Calculated properties

binary-encounter-Bethe (BEB) theory on G0W0 levels//ωB97X-D3(BJ) gives gaseous SiMe2(OSiMe3) (name: dimethyl(trimethylsiloxo)silicon) (remark: not checked against measurements) an electron-impact ionization rate coefficient (Maxwellian electrons, kT = 2 eV) of 7.4e-16 m³/s, an electron-impact ionization rate coefficient (Maxwellian electrons, kT = 3 eV) of 5.3e-15 m³/s, an electron-impact ionization rate coefficient (Maxwellian electrons, kT = 5 eV) of 3.3e-14 m³/s and an electron-impact ionization rate coefficient (Maxwellian electrons, kT = 10 eV) of 1.7e-13 m³/s.
r2SCAN predicts that an In atom (with a share of the trapped electrons; neighbours O at 2.10, 2.16, 2.21, 2.32 and 2.43 Å; nearest metal In at 2.93 Å; 2.58 Å from the defect) at interstitial H (charge -1; as a hydroxyl; nearest metals Ga at 2.5 Å, In at 2.6 Å, In at 2.6 Å, Ga at 2.6 Å and In at 3.1 Å) in amorphous 3:1:1 indium-gallium-zinc oxide (remark: a learned potential made the glass; metals trap two of the electrons, and in HSE06 such forms are almost never as stable as charge +1) has a gain of s electrons in the atom's sphere (relative to the same atom without the defect) of 0.07.
r2SCAN gives In-site Cu at the In core of the 90° Lomer dislocation in indium phosphide (InP) [F-43m, #216] (Burgers vector 1/2⟨110⟩, line along ⟨110⟩, glide plane (001), core structure: 5/7 ring, one defect per 16.7 Å of line) (remark: this method missed its lab check in Si; may be much too strong, as the cell's other dislocations add to the shear; includes the potential of a charged line, which depends on the cell; the crystal between the cell's cores is strongly sheared) a binding energy to the dislocation (positive if they attract, Fermi level at mid-gap, charge +1 at the core and -2 in the bulk) of 0.88 eV, a binding energy to the dislocation (positive if they attract, charge +1) of 1.72 eV, a binding energy to the dislocation (positive if they attract, charge -1) of 0.29 eV and a binding energy to the dislocation (positive if they attract, charge -2) of 0.00 eV.
r2SCAN ΔSCF on r2SCAN+rVV10 geometries predicts that a surface O atom (bonded to H and Zn, and to B of the adsorbate; donating an H bond to O; level with the adsorbate-free surface's top heavy atom) beside the adsorbed product of the step O-H* + BCl3 → O-BCl2* + HCl on hydroxylated wurtzite ZnO(10-10), with 3.0 terminal OH, 3.0 bridging OH and 3.0 H2O per nm² (coverage 0.75 per nm²) (remark: its lab check passed, but had no case like this; the product may have lower forms) has a core-level O 1s binding energy (from the vacuum level of the adsorbate-free surface, calibrated to one measured line) of 537.84 eV, a core-level O 1s binding-energy shift (relative to the substrate's own line) of 2.88 eV, an initial-state part of the O 1s shift (relative to the substrate's own line) of 1.26 eV and a final-state (screening) part of the O 1s shift (relative to the substrate's own line) of 1.62 eV.
r2SCAN gives an In atom (bonded to 6 O; 3.07 Å from the defect) at an O vacancy with one H 4.4 Å away (charge -1; as H on metal; the missing O was bonded to 2 In and 2 Zn; the metals nearest to the vacant site are In at 1.8 Å, In at 2.0 Å, Zn at 2.2 Å, Zn at 3.2 Å and In at 3.5 Å) in amorphous In-Zn oxide (In:Zn = 2:1) (remark: not checked against measurements; a learned potential made the glass; the structure isn't a minimum in HSE06; it may ionize in a larger cell; metals trap two of the electrons, and in HSE06 such forms are almost never as stable as charge +1; without the cell's charged background, about 0.2 eV higher per unit of positive charge; with the core hole its sign may differ) an initial-state In 1s binding-energy shift (relative to its element's mean in the defect-free film) of 0.20 eV and an initial-state In 1s binding-energy shift (relative to the same atom without the defect) of 0.10 eV.
r2SCAN predicts that interstitially incorporated Sb in amorphous La2O3 (in the +5 charge state, mean over the most stable site of each cell) (remark: a learned potential made the glass; charge or spin leaves the guest in some cells; an electronic state is unsure) has a Bader charge of Sb of 2.60 e and a net spin moment of 0.7 μB.
HSE06 on r2SCAN+rVV10 geometries gives polar orthorhombic (Pca21) ZrO2 with Zn on 3.12% of the cation sites and compensating vacancies on 1.56% of the O sites ((001) film at 0% biaxial strain, one quasi-random Zr31ZnO63 cell, uniform polarization reversal with the polar and spacer layers swapping roles) (remark: not checked against measurements) a switching barrier of 35.9 meV per formula unit.
r2SCAN+rVV10//rev-vdW-DF2 gives the reaction Ir(hfac)(CO)2* → Ir(CF3C(O)CC(CF3)O)(CO)2* + H* on Ir(211) precovered with 1.1 hfac per nm² (1.82 nm² cell, hfac: hexafluoroacetylacetonate) (remark: the same calculation in rev-vdW-DF2 missed its lab check on clean surfaces' barriers) an activation barrier from the adsorbed reactant of 1.52 eV, an energy of the transition state relative to the gas-phase reactant of -3.22 eV and an energy of the transition state less that on the clean surface, both relative to the gas of 0.23 eV.
PBEsol ΔSCF on r2SCAN+rVV10 geometries predicts that a C atom (in a molecule with no bond to the surface; bonded to 3 H and N; one of 8 alike) of intact adsorbed Sn(NMe2)4 on (0001) face of beta-Si3N4 bearing 6.0 NH2 and 6.0 NH species per square nanometre (at a coverage of 0.67/nm²) (remark: its lab check passed, but had no case like this) has a core-level C 1s binding energy (from the vacuum level of the adsorbate-free surface, calibrated to one measured line) of 290.42 eV.
optB88-vdW on rev-vdW-DF2 geometries predicts that an ordered monolayer of the carboxylic acid C12H24O2 (R-COOH → RCOO* + ½ H2, R = undecyl) on bare Au(111) (4.58 molecules per nm², 1 per cell) (remark: this kind of calculation missed its lab check; such changes were mostly too negative; noisy by about 0.05 eV; without the herringbone reconstruction) has a change in work function on coating of -0.76 eV.
RPBE gives diffusion of the pair of substitutional S and a vacancy on Si sites along the coincidence interface of Si-terminated NiSi2(111) with O-terminated α-quartz SiO2(0001) (7:4 coincidence cell, rotation angle 19.1°, SiO2 strained by 2.4% and 2.4%) (remark: the same calculation in r2SCAN missed its lab check; an idealized interface; metastable, as the host can rebuild around the defect; a lower path may exist) a migration barrier (along [-101]) of 2.63 eV, a migration barrier (along [1-21]) of 2.63 eV, a migration barrier in the easiest direction minus the bulk's of 1.26 eV and a migration barrier in the easiest direction minus the bulk's, plus the segregation energy of 0.00 eV.
LAK on r2SCAN geometries predicts that tin-doped InAs (F-43m) with a dopant concentration of 5.6×10²⁰ atoms/cm³ (3.12% of the arsenic replaced) (without spin-orbit coupling, r2SCAN+rVV10 cell size and shape kept as before doping, periodically spaced neutral dopants) (remark: the same calculation in HSE06 missed its lab check) has a rise of the absorption edge of 0.181 eV.
r2SCAN molecular dynamics predicts that the recoil ejection of N from the surface of bare θ-TaN(0001), ending in Ta (one trajectory with 11.13 eV imparted along the outward normal to N lying 1.47 Å below the uppermost atom and held to the surface by 6 N-Ta bonds, 0.89 nm² surface cell at 0 K) has a magnetic moment within the N's atomic spheres (at 38.28 fs) of 0.77 μB, a magnetic moment within the N's atomic spheres (at 45.78 fs) of 1.41 μB, a magnetic moment within the N's atomic spheres (at 57.66 fs) of 1.72 μB, a magnetic moment within the N's atomic spheres (at 72.64 fs) of 1.84 μB and a magnetic moment within the N's atomic spheres (at 86.63 fs) of 1.89 μB.
PBE0-D3(BJ)//ωB97X-D3(BJ) predicts that the gas-phase silylation Ni(Me-amd)2 + Si2H6 → Ni(Me-amd)(SiH3) + SiH3N(C(CH3)(NCH3))(CH3) (Me-amd: N,N'-dimethylacetamidinate) (remark: not checked against measurements) has a reaction enthalpy at 298 K of 60.9 kJ/mol.
ωB97X-D3(BJ) predicts that gaseous W(O)Et4⁻ (doublet, anion of: tetraethyloxotungsten) has a Hirshfeld charge on the W atom of 0.53 e, a Hirshfeld charge on the O atom of -0.41 e, a least positive Hirshfeld charge on one ethyl ligand of -0.29 e, a most positive Hirshfeld charge on one ethyl ligand of -0.28 e, a Hirshfeld spin population on the W atom of 0.87 and a Hirshfeld spin population on the O atom of -0.02.
r2SCAN predicts that an In atom (with a share of the trapped electrons; neighbours O at 2.13, 2.13 and 2.18 Å; nearest metal Ga at 2.65 Å; 3.42 Å from the defect) at interstitial H (charge -1; as a hydroxyl; nearest metals Zn at 2.5 Å, Zn at 2.7 Å, Zn at 2.8 Å, Zn at 2.8 Å and Ga at 3.0 Å) in amorphous 1:1:4 indium-gallium-zinc oxide (remark: such values missed their lab check, which had only other elements; a learned potential made the glass; metals trap two of the electrons, and in HSE06 such forms are almost never as stable as charge +1) has a quadrupole coupling C_Q of ¹¹⁵In of -302 MHz and a field-gradient asymmetry η of 0.08.
rev-vdW-DF2 gives the reaction Al(C2H5)(acac)* → Al(C2H5)* + acac* on Al/Cu-terminated θ-CuAl2(101) (acac: acetylacetonate) (remark: this method missed its lab check) an activation barrier from the adsorbed reactant of 1.33 eV.
r2SCAN+rVV10 gives ZnO:Na,Al (4.17 and 4.17 cat%, respectively), layered hexagonal structure with the layers fixed flat (fully relaxed, single Zn44Na2Al2O48 SQS) a volume per cation site of 22.37 Å³ and a c/a ratio of 1.294.
harmonic transition-state theory on RPBE//rev-vdW-DF2 predicts that the elementary step HCHO* → CH2* + O* on EtCp-covered Mo(110) (2.3 EtCp nm⁻²) (surface cell area 1.75 nm²) has a log10 of the forward rate constant in s⁻¹ (200 °C) of 8.2, a log10 of the forward rate constant in s⁻¹ (300 °C) of 9.1, a log10 of the forward rate constant in s⁻¹ (400 °C) of 9.7 and a log10 of the backward rate constant in s⁻¹ (300 °C, per site at unit coverages) of -1.7.
HSE06 predicts that a N–vacancy defect pair (N_{O}–V_{O}) in bixbyite In2O3 [Ia-3, #206] (net magnetization 0 μB (q = +3), 1 μB (q = +2), metastable geometry for q = +2) (remark: one charge is never the lowest (negative U); the pair isn't bound at some charges; depends on the cell's size; the host also self-traps holes; such energies were too low in their lab check) has a vertical emission energy if radiative (hole capture at charge +2) of 2.06 eV.
RPBE predicts that barium fluoride (BaF2) [Fm-3m, #225] (CaF2 prototype, tensile axis ∥ [110], all other σij = 0) has a true tensile stress (at 1% tensile strain) of 0.53 GPa, a true tensile stress (at 2.5% tensile strain) of 1.28 GPa, a true tensile stress (at 5% tensile strain) of 2.39 GPa, a true tensile stress (at 7.5% tensile strain) of 3.33 GPa, a true tensile stress (at 10% tensile strain) of 4.09 GPa and a true tensile stress (at 12.5% tensile strain) of 4.68 GPa.
r2SCAN+rVV10 predicts that a bilayer of GaSe-type GaInSe2 (Se-Ga-In-Se from the bottom) on ZrSe2 with its upper layer shifted 5/12 of the cell's long diagonal from AbC CaaC stacking (labels start at the bottom plane, anions in upper case, common lattice imposed by strain, AbC AbbA falls at 1/3) (remark: not checked against measurements) has an energy relative to AbC AbbA stacking of 11.91 meV per unit cell, an interlayer spacing between the facing atomic planes of 3.212 Å and an electrostatic potential step (vacuum above minus below) of -231.2 mV.
r2SCAN gives a Zn atom (with a share of the trapped electrons; neighbours O at 2.00, 2.00, 2.23 and 2.39 Å; nearest metal Ga at 2.33 Å; 2.39 Å from the defect) at interstitial H (charge -1; as a hydroxyl; nearest metals Zn at 2.4 Å, Ga at 2.5 Å, Zn at 2.6 Å, Ga at 2.6 Å and In at 3.1 Å) in amorphous In-Ga-Zn oxide (In:Ga:Zn = 1:4:1) (remark: a learned potential made the glass; metals trap two of the electrons, and in HSE06 such forms are almost never as stable as charge +1; includes a lasting rearrangement of the glass) a gain of s electrons in the atom's sphere (relative to the same atom without the defect) of 0.07.
r2SCAN ΔSCF gives a Zr atom (bonded to 4 O at 1.92 to 2.10 Å, 1 Cl at 2.61 Å and 1 N at 2.87 Å; bonded to the added Cl; 2.8 Å into the monoclinic ZrO2(010) from the electrode's outer plane) at Cl on O's site (2.3 Å into the monoclinic ZrO2(010) from the electrode's outer plane) in a stack of TiN(001)/monoclinic ZrO2(010)/TiN(001) capacitor (remark: atoms' shifts narrowly missed their lab check; one small model of the interface; the stack has a lower, rebuilt form; includes a wider rearrangement of the stack; the stack's own moments are left out; without the defect, a final state screened by an electron from the metal, up to 1 eV under the poorly screened one; a final state screened by an electron from the metal, up to 1 eV under the poorly screened one) a core-level Zr 3d binding-energy shift (relative to the same atom without the defect) of 0.38 eV.
harmonic transition-state theory on RPBE//rev-vdW-DF2 predicts that Ni(cyclo[CCHCHCHCH])* → Ni* + cyclo[CCHCHCHCH]* on Al-terminated Ni2Al3(10-11) (remark: the saddle is mainly another motion than the bond's breaking) has a log10 of the forward rate constant in s⁻¹ (200 °C) of -3.0, a log10 of the forward rate constant in s⁻¹ (300 °C) of -0.1, a log10 of the forward rate constant in s⁻¹ (400 °C) of 2.0 and a log10 of the backward rate constant in s⁻¹ (300 °C, per site at unit coverages) of 3.8.
RPBE//r2SCAN+rVV10 gives the etch step *TaOF + *F → TaOF2(g) (the Ta is an adatom, and takes F from the terrace) on F-covered Ta(110) (7.3 F atoms per nm² on the terrace) (1.23 nm² surface cell) (remark: not checked against measurements; the open-shell product is less sure) a reaction energy (to the separated products) of 3.15 eV and a desorption energy of the gaseous product of 2.97 eV.
HISS + transition-state theory with r2SCAN prefactors predicts that H_O in a-InGaO (In:Ga = 1:5) (average over sites) (remark: a learned potential made the glass; not checked against measurements) has a log10 of the lowest-barrier hop's rate per second (charge +1, from H on metal to a hydroxyl, at 250 °C) of -0.9.
r2SCAN predicts that an In atom (bonded to 5 O; 3.70 Å from the defect) at an O vacancy (charge 0; the missing O was bonded to 2 In, 1 Ga and 1 Zn; nearest metals Zn at 1.5 Å, Ga at 1.6 Å, In at 2.7 Å, In at 2.7 Å and Zn at 3.2 Å) in amorphous 2:1:2 indium-gallium-zinc oxide (remark: such values missed their lab check, which had only other elements; a learned potential made the glass) has a quadrupole coupling C_Q of ¹¹⁵In of 205 MHz and a field-gradient asymmetry η of 0.79.
PBEsol (partly with r2SCAN force constants) + T-matrix and Boltzmann transport predicts that a substitutional Ir impurity at the Zn site (Ir_{Zn}) in zinc indium gallium oxide (ZnInGaO4) [R3m, #160] (orientationally averaged, ordered configuration, 1×10²⁰ cm⁻³ defects in the +3 charge state, without scattering by free carriers) (remark: the same calculation in r2SCAN missed its lab check on dopants that give free carriers; the defect's scattering is probably a little low; the real, disordered material conducts heat much less well) has a lattice thermal conductivity at 300 K (with only the defect's force-constant change) of 16.6 W/(m K).
PBEsol predicts that Ti54Si36O10 in the amorphous state (prepared by the melt-quenching technique) (remark: a learned potential made the glass) has a density of 4.35 g/cm³.
ωB97M-V//ωB97X-D3(BJ) gives the gas-phase abstraction Ti(CH3)Cl3 + CH3 → Ti(CH3)Cl2 + CH3Cl (remark: this method missed its lab check on activation energies) an activation enthalpy at 298 K (from separated reactants, doublet path) of 64.0 kJ/mol.
r2SCAN+rVV10 on rev-vdW-DF2 geometries predicts that an ordered monolayer of the carboxylic acid C11H5F17O2 (R-COOH → RCOO* + ½ H2, R = 1H,1H,2H,2H-perfluorodecyl) on clean NiAl(110) surface (2.47 × 10¹⁴ molecules/cm², 2 per cell) (remark: this kind of calculation missed its lab check; such changes were mostly too negative) has a change in work function on coating of -0.36 eV.